A surface O atom (bonded to 2 Hf, and to Zr of the adsorbate; 0.1 Å below the adsorbate-free surface's top heavy atom; one of 2 alike) beside reacted ZrCp(NMe2)3 (turned into C11H24N3Zr (with H from the slab, on Hf and O)) on hydroxylated monoclinic HfO2(001) surface (7.6 bridging OH/nm²) (coverage 0.95 per nm²) was studied in r²SCAN+rVV10 (remark: other products may be lower), where its d_O-Hf equals 2.16 angstrom and its O–Zr bond length to the adsorbate equals 2.11 angstrom.
An F atom (bonded to Si; 1.6 Å above the adsorbate-free surface's top heavy atom) of intact adsorbed SiF4 on Si(100)-(2×1) slab with one NH2 at the same end of every dimer in a row and one H at the opposite end (coverage 0.85 per nm²) was studied in r²SCAN+rVV10, where its d_F-Si equals 1.61 angstrom.
the reaction of RuF5(g) with 4/3 Al(CH3)3(g) to give RuAl(s), 1/3 AlF3(g) and 4 CH3F(g) was studied in ωB97M-V with measured sublimation enthalpies and rev-vdW-DF2's formation energy of the solid (remark: this method missed its lab check), where its reaction enthalpy at 298 K equals -6.09 eV.
F at the coincidence interface of Cu(111) with Ti(0001) (one solute atom per 0.66 nm², matched at 4:3 surface cells, rotated by 30°, Ti strained by -0.6% and -0.6%) was studied in DFT (PBEsol) (remark: the same calculation in r2SCAN missed its lab check; an idealized interface, with no sites tried inside the Ti; the conductor would break within itself first), where its Rice-Wang change in work of separation per solute atom, solute on the Ti fracture surface (negative if embrittling) equals -2.57 eV.
The ligand transfer F* + Sn(acac)2 → acac* + SnF(acac), which hands acac to a top Sc atom (originally bonded to 5 F) on fivefold site of ScF3(100) (1.62 nm² cell) was studied in HSE06-D3(BJ)//r²SCAN+rVV10 (remark: r2SCAN+rVV10 missed its lab check on barriers; a higher saddle may lie on the way; a lower path may exist; the saddle covers only a later part of the step; the saddle covers only part of the step), where its reverse barrier from the adsorbed products equals 0.32 eV.
complex of one oxygen vacancy and 2 fluorine atoms near the a-HfO2/a-SiO2 interface (5.5 Å into the amorphous HfO2 from interface 1) was studied in DFT (r2SCAN) (remark: one site in one model; a lower structure may be missing; not checked against measurements), where its E_reaction (passivation, F2 reservoir) at EF = E_midgap of amorphous HfO2, negative for exothermic equals -9.02 eV and its reaction energy of defect + 2 HF → passivated defect + H2 (negative if exothermic), Fermi level at mid-gap of amorphous HfO2 equals -3.38 eV.
Within HSE06 on r²SCAN geometries, a Ga atom (bonded to 4 O at 1.81 to 1.87 Å) (the 2nd highest in coupling of 3 such) in amorphous 2:3:1 indium-gallium-zinc oxide (defect-free, quenched sample 7) (remark: such values missed their lab check; a learned potential made the glass) is found to have a nuclear quadrupole coupling constant C_Q of ⁷¹Ga of -6.1 MHz.
Within HSE06 on r²SCAN geometries, an O atom (bonded to 2 In, 1 Ga and 1 Zn; to 2 In and 1 Ga without the defect; 2.66 Å from the defect) at interstitial H (charge -1; as H on metal; nearest metals Zn at 1.7 Å, Ga at 1.9 Å, Zn at 2.4 Å, Ga at 2.5 Å and In at 3.4 Å) in amorphous In-Ga-Zn oxide (In:Ga:Zn = 1:2:1) (remark: such values missed their lab check; a learned potential made the glass; usually not the lowest form at this charge) is found to have a ¹⁷O quadrupole coupling C_Q (eQV_zz/h) of 4.51 MHz.
Cleavage through a sheet of Zn on Ir sites in the (111) plane of Ir (Fm-3m) (3.91 Zn per nm² or 1 per 4 primitive cells of the plane, neutral cell, cut between atomic planes 2.22 Å apart) was studied in DFT (r2SCAN), where its unrelaxed E_sep (opening δ = 0.25 Å) equals 0.521 J/m2, its unrelaxed E_sep (opening δ = 0.45 Å) equals 1.288 J/m2, its unrelaxed E_sep (opening δ = 0.65 Å) equals 2.071 J/m2, its unrelaxed E_sep (opening δ = 0.9 Å) equals 2.910 J/m2, its unrelaxed E_sep (opening δ = 1.4 Å) equals 4.011 J/m2 and its unrelaxed E_sep (opening δ = 2.2 Å) equals 4.721 J/m2.
Within HSE06 ΔSCF, an O atom (bonded to 3 Al at 1.81 to 1.88 Å; 0.6 Å into the amorphous Al2O3 from the interface) in a stack of amorphous Al2O3 on amorphous InGaZnO4 (remark: atoms' shifts narrowly missed their lab check; one small model of the interface) is found to have a ΔBE(O 1s) vs. the amorphous Al2O3 interior mean of -0.27 eV.
Within r²SCAN+rVV10, Ge(111):H, one H on each top Ge atom, after substituting Cl for 0.8 H per nm² (1.25 nm² cell) is found to have a mean atoms-in-molecules (AIM) charge by Bader partitioning for added Cl with Ge coordination number 1 of -0.58 e and a mean Cl-Ge bond distance for added Cl coordinated to 1 Ge of 2.201 angstrom.
Within hybrid DFT (HSE06), a defect pair of scandium at the silicon position and vanadium at the silicon position in 4H-silicon carbide (4H polytype, charge -1, spin 1/2, on the quasi-cubic site of Si and the quasi-cubic site of Si, about C1 symmetry, nucleus: Si with 4 C at 1.83 to 1.91 Å, 3.09 Å from the atom with the most spin) (remark: the isotropic part lacks core polarization) is found to have an A_iso(²⁹Si) of -32.3 MHz and an A_dip(²⁹Si) (A∥ = A_iso + 2A_dip) of -1.71 MHz.
Within r²SCAN + defect scattering theory, an added Cl atom in TiSi2 (Fddd) (having taken the site of one Si, which it pushed off, with a the shortest axis and c the longest) (remark: not checked against measurements; less reliable, as a host atom has left its site) is found to have a direction-averaged residual resistivity per atomic percent in the dilute limit of 20.9 μΩ cm per at.%, an a-axis residual resistivity per atomic percent in the dilute limit of 16.6 μΩ cm per at.%, a residual resistivity increase per at.% of defects along [010], dilute limit of 23.5 μΩ cm per at.% and a Δρ0,c per at.% in the dilute limit of 22.6 μΩ cm per at.%.
A defect pair of chlorine at the oxygen position and strontium at the zirconium position in monoclinic zirconia (charge -2, spin 1/2, on the O site with 3 Zr at a mean 2.09 Å, about C1 symmetry, nucleus: Zr with 7 O at 2.05 to 2.27 Å, 5.57 Å from the atom with the most spin) was studied in hybrid DFT (HSE06) (remark: hardly checked against measurements for such a metal; much of the isotropic part may be the PAW potential's error; the isotropic part is numerically unsure by about 3 MHz; the orbital term is left out, and may be large; the isotropic part lacks core polarization), where its isotropic ⁹¹Zr HFCC equals -5.35 MHz.
Pca2₁ ZrO2 with an uncompensated oxygen-vacancy concentration of 1.56% of the O sublattice ((111) film at 0% biaxial strain, Zr32O63 cell, uniform polarization reversal through the tetragonal structure) was studied in r²SCAN+rVV10, where its transition-state volume per cation equals 33.92 Å3 and its theoretical Eg (at the transition state) equals 1.6 eV.
Within DFT (PBEsol), Sn diffusion along the (10-11)[1-210] symmetric tilt grain boundary in hcp Ru (remark: the same calculation in r2SCAN missed its lab check) is found to have a segregation energy referenced to the solute's lowest-energy site in bulk Ru (negative values favor segregation) of -0.25 eV.